Calculated properties

rev-vdW-DF2 gives a single Pb adatom on Ru(0001), with a full layer of H in fcc hollows (remark: the same calculation in r2SCAN+rVV10 missed its lab check on metal adatoms) an adatom adsorption energy E_ads (gas-phase atom as zero, negative if bound) of -3.150 eV.
PBEsol gives a single titanium adatom on rhodium (111) subjected to 3% in-plane biaxial compression (remark: the same calculation in r2SCAN+rVV10 missed its lab check on metal adatoms) an adatom adsorption energy E_ads (gas-phase atom as zero, negative if bound) of -6.895 eV.
rev-vdW-DF2 predicts that a single Au adatom on clean TaC(100) (remark: the same calculation in r2SCAN+rVV10 missed its lab check on metal adatoms) has an adatom adsorption energy E_ads (gas-phase atom as zero, negative if bound) of -2.704 eV.
r²SCAN+rVV10 gives isolated Ta_ad on Pt(111) (biaxial tension, ε = 3%) (remark: this method missed its lab check on metal adatoms; the slab's magnetism may be an artefact) an adatom adsorption energy E_ads (gas-phase atom as zero, negative if bound) of -8.766 eV.
RPBE predicts that B/Ta(110) (single adatom) (remark: not checked against measurements) has an adatom adsorption energy E_ads (gas-phase atom as zero, negative if bound) of -6.166 eV.
RPBE gives V/Al(100) (single adatom) (remark: the same calculation in r2SCAN+rVV10 missed its lab check on metal adatoms) an adatom adsorption energy E_ads (gas-phase atom as zero, negative if bound) of -3.315 eV.
r²SCAN+rVV10 gives Mn/V(110) (single adatom) (remark: this method missed its lab check on metal adatoms; functionals disagree on its spin; the slab's magnetism may be an artefact) an adatom adsorption energy E_ads (gas-phase atom as zero, negative if bound) of -3.214 eV.
r²SCAN+rVV10 predicts that an isolated Ir adatom on fully H-terminated diamond(111), one H per top C atom (remark: this method missed its lab check on metal adatoms; it has partly or wholly broken a bond of the surface) has an adatom adsorption energy E_ads (gas-phase atom as zero, negative if bound) of -2.337 eV.
PBEsol gives a single adsorbed W atom on W(110) surface-alloyed with Au to 25% of the top layer (remark: the same calculation in r2SCAN+rVV10 missed its lab check on metal adatoms; the added element's arrangement is assumed) an adatom adsorption energy E_ads (gas-phase atom as zero, negative if bound) of -7.636 eV.
RPBE gives isolated Mn_ad on Cu(100) (biaxial tension, ε = 3%) (remark: the same calculation in r2SCAN+rVV10 missed its lab check on metal adatoms) an adatom adsorption energy E_ads (gas-phase atom as zero, negative if bound) of -2.214 eV.
RPBE predicts that Ni/Pd(111) (single adatom) (remark: the same calculation in r2SCAN+rVV10 missed its lab check on metal adatoms; the slab's magnetism may be an artefact) has an adatom adsorption energy E_ads (gas-phase atom as zero, negative if bound) of -3.016 eV.
r²SCAN+rVV10 predicts that a single F adatom on clean InP(110) (remark: not checked against measurements) has an adatom adsorption energy E_ads (gas-phase atom as zero, negative if bound) of -3.367 eV.
r²SCAN+rVV10 gives a single Sb adatom on clean NiAl(110) (remark: not checked against measurements) an adatom adsorption energy E_ads (gas-phase atom as zero, negative if bound) of -3.722 eV.
RPBE predicts that a single Ti adatom on bare NiSi(010), in the setting Pnma, whose b is the shortest axis (remark: the same calculation in r2SCAN+rVV10 missed its lab check on metal adatoms; the adatom is metastable, as it's lower once it enters or rearranges the surface; probably depends on the cell's size; the thin slab distorts; the surface is metastable, as it has a lower form) has an adatom adsorption energy E_ads (gas-phase atom as zero, negative if bound) of -5.346 eV.
RPBE gives a single cobalt adatom on molybdenum (110) subjected to 3% in-plane biaxial compression (remark: the same calculation in r2SCAN+rVV10 missed its lab check on metal adatoms; functionals disagree on its spin) an adatom adsorption energy E_ads (gas-phase atom as zero, negative if bound) of -3.944 eV.
RPBE predicts that a single Au adatom on clean RuAl(110) (remark: the same calculation in r2SCAN+rVV10 missed its lab check on metal adatoms) has an adatom adsorption energy E_ads (gas-phase atom as zero, negative if bound) of -2.683 eV.
PBEsol gives Ta/Au(111) (single adatom) (remark: the same calculation in r2SCAN+rVV10 missed its lab check on metal adatoms; the adatom is metastable, as it's lower once it enters or rearranges the surface) an adatom adsorption energy E_ads (gas-phase atom as zero, negative if bound) of -5.105 eV.
PBEsol predicts that Ni/Ir(110) (single adatom) (remark: the same calculation in r2SCAN+rVV10 missed its lab check on metal adatoms) has an adatom adsorption energy E_ads (gas-phase atom as zero, negative if bound) of -5.575 eV.
PBEsol gives a single W adatom on monolayer 1T-PtS2 (remark: the same calculation in r2SCAN+rVV10 missed its lab check on metal adatoms; the adatom is metastable, as it's lower once it enters or rearranges the surface) an adatom adsorption energy E_ads (gas-phase atom as zero, negative if bound) of -4.760 eV.
PBEsol gives a single Os adatom on bare MgO(100) (remark: the same calculation in r2SCAN+rVV10 missed its lab check on metal adatoms; functionals disagree on its spin) an adatom adsorption energy E_ads (gas-phase atom as zero, negative if bound) of -2.005 eV.
RPBE predicts that a single B adatom on Hf(0001) (remark: not checked against measurements; the slab's magnetism may be an artefact) has an adatom adsorption energy E_ads (gas-phase atom as zero, negative if bound) of -5.398 eV.
rev-vdW-DF2 predicts that a single silver adatom supported on monolayer HfS2 in the 1T phase (remark: the same calculation in r2SCAN+rVV10 missed its lab check on metal adatoms) has an adatom adsorption energy E_ads (gas-phase atom as zero, negative if bound) of -1.311 eV.
r²SCAN+rVV10 predicts that Ti₁ on 3% biaxially strained (tensile) monolayer WS2 (remark: this method missed its lab check on metal adatoms) has an adatom adsorption energy E_ads (gas-phase atom as zero, negative if bound) of -2.053 eV.
r²SCAN+rVV10 predicts that a single Y adatom on Ti(0001) (remark: this method missed its lab check on metal adatoms) has an adatom adsorption energy E_ads (gas-phase atom as zero, negative if bound) of -4.619 eV.